{"formula": "(110) surface of ZnF₂ with one extra ZnF₂ unit", "case": "reaction Zn* + TMEDA(g) → Zn(TMEDA)* (TMEDA = tetramethylethylenediamine) at the added Zn atom (originally bonded to 5 F), 1.65 nm² cell", "xc": "HSE06-D3(BJ)//r2SCAN+rVV10", "remark": "not checked against measurements", "reaction energy of the ligand's uptake [eV]": -2.56}
{"formula": "CuCl(110) slab", "case": "reaction Cu(PMe3)* + PMe3(g) → Cu(PMe3)2* at a top Cu atom (originally bonded to 3 Cl), 1.60 nm² cell", "xc": "RPBE//r2SCAN+rVV10", "remark": "not checked against measurements; a state may be metastable; the whole slab distorted, so it may not be the real surface", "reaction energy of the ligand's uptake [eV]": -0.15}
{"formula": "sixfold-coordinated site on the α-AlF₃ (01-12) surface", "case": "reaction Al(hfac)2* + F* + Hhfac(g) → Al(hfac)3* + HF(g) at a top Al atom (originally bonded to 6 F), 1.92 nm² cell", "xc": "ωB97M-V//r2SCAN+rVV10", "remark": "not checked against measurements; a state may be metastable", "reaction energy of the ligand's uptake [eV]": 1.44}
{"formula": "SnF₄(001) slab", "case": "reaction SnBr2* + F* + HBr(g) → SnBr3* + HF(g) at a top Sn atom (originally bonded to 6 F), 1.65 nm² cell", "xc": "ωB97M-V//r2SCAN+rVV10", "remark": "not checked against measurements; a state may be metastable", "reaction energy of the ligand's uptake [eV]": 0.40}
{"formula": "ZrF₄ in the amorphous phase", "case": "reaction Zr* + F* + HNMe2(g) → Zr(NMe2)* + HF(g) at a top Zr atom (originally bonded to 6 F), 1.39 nm² cell", "xc": "HSE06-D3(BJ)//r2SCAN+rVV10", "remark": "not checked against measurements; one site of one small amorphous model", "reaction energy of the ligand's uptake [eV]": 0.66}
{"formula": "LiF(100)", "case": "reaction Li* + F* + CH3COOH(g) → Li(CH3COO)* + HF(g) at a top Li atom (originally bonded to 5 F), 1.18 nm² cell", "xc": "ωB97M-V//r2SCAN+rVV10", "remark": "not checked against measurements", "reaction energy of the ligand's uptake [eV]": 0.55}
{"formula": "fluorinated m-ZrO₂(-111) with 18.0 F/nm²", "case": "reaction Zr* + NH3(g) → Zr(NH3)* at a top Zr atom (originally bonded to 6 F; already out on the surface, 6.4 Å from its lattice site), in a rebuilt form of the surface, 1.33 nm² cell", "xc": "HSE06-D3(BJ)//r2SCAN+rVV10", "remark": "not checked against measurements; includes a rearrangement of the surface; the surface has many rebuilt forms, and lower ones may exist; the surface is metastable, as it has a lower form", "reaction energy of the ligand's uptake [eV]": -1.28}
{"formula": "chlorinated m-HfO₂(-111), Cl areal density 9.2 × 10¹⁴ cm⁻²", "case": "reaction Hf(CF3COO)2* + Cl* + CF3COOH(g) → Hf(CF3COO)3* + HCl(g) at a top Hf atom (originally bonded to 4 O and 3 Cl), 1.31 nm² cell", "xc": "r2SCAN+rVV10", "remark": "not checked against measurements; includes the strain of a crowded layer; may include a rearrangement of the surface", "reaction energy of the ligand's uptake [eV]": -0.53}
{"formula": "β-ZrF₄(-111) surface", "case": "reaction Zr(C2H5)2* + F* + Zn(C2H5)2(g) → Zr(C2H5)3* + ZnF(C2H5)(g) at a top Zr atom (originally bonded to 6 F), 1.80 nm² cell", "xc": "HSE06-D3(BJ)//r2SCAN+rVV10", "remark": "not checked against measurements", "reaction energy of the ligand's uptake [eV]": 1.83}
{"formula": "SrF₂(111) slab", "case": "reaction Sr* + F* + iPrOH(g) → Sr(OiPr)* + HF(g) at a top Sr atom (originally bonded to 7 F), 1.29 nm² cell", "xc": "RPBE//r2SCAN+rVV10", "remark": "not checked against measurements", "reaction energy of the ligand's uptake [eV]": 1.11}
{"formula": "FeF₃(01-12) at its fivefold site", "case": "reaction Fe* + F* + Hhfac(g) → Fe(hfac)* + HF(g) at a top Fe atom (originally bonded to 5 F), 1.33 nm² cell", "xc": "rev-vdW-DF2//r2SCAN+rVV10", "remark": "not checked against measurements", "reaction energy of the ligand's uptake [eV]": -0.51}
{"formula": "MnCl₂(10-14) slab", "case": "reaction Mn(OiPr)* + Cl* + iPrOH(g) → Mn(OiPr)2* + HCl(g) at a top Mn atom (originally bonded to 5 Cl), 1.58 nm² cell", "xc": "r2SCAN+rVV10", "remark": "not checked against measurements", "reaction energy of the ligand's uptake [eV]": 0.51}
{"formula": "GaF3(01-12) at its sixfold site", "case": "reaction Ga* + F* + HBr(g) → GaBr* + HF(g) at a top Ga atom (originally bonded to 6 F), 2.01 nm² cell", "xc": "RPBE//r2SCAN+rVV10", "remark": "not checked against measurements", "reaction energy of the ligand's uptake [eV]": -0.21}
{"formula": "adsorbate-free Y₂O₃(111) (bixbyite)", "case": "reaction YCl3(py)* + pyridine(g) → YCl3(py)2* (py = pyridine) at a top Y atom (originally bonded to 5 O), 1.94 nm² cell", "xc": "r2SCAN+rVV10", "remark": "not checked against measurements; a state may be metastable", "reaction energy of the ligand's uptake [eV]": -0.61}
{"formula": "BaF₂(111) slab", "case": "reaction Ba(OCH3)* + F* + CH3OH(g) → Ba(OCH3)2* + HF(g) at a top Ba atom (originally bonded to 7 F), 1.48 nm² cell", "xc": "RPBE//r2SCAN+rVV10", "remark": "not checked against measurements", "reaction energy of the ligand's uptake [eV]": 1.09}
{"formula": "fluorine-passivated α-Al₂O₃(0001) with 15.3 fluorine atoms per nm²", "case": "reaction Al(acnac)2* + F* + Hacnac(g) → Al(acnac)3* + HF(g) (acnac = 4-iminopent-2-en-2-olate) at a top Al atom (originally bonded to 3 O and 3 F), 1.37 nm² cell", "xc": "RPBE//r2SCAN+rVV10", "remark": "not checked against measurements; a state may be metastable; crowded by its periodic images", "reaction energy of the ligand's uptake [eV]": 1.39}